DFT results

CaZnW2O8 (I-4) by HSE (remark: doubtful: the cell and its end members may not have kept one structure) → energy of mixing from CaWO4 and ZnWO4 in the I41/a structure 32.19 meV/atom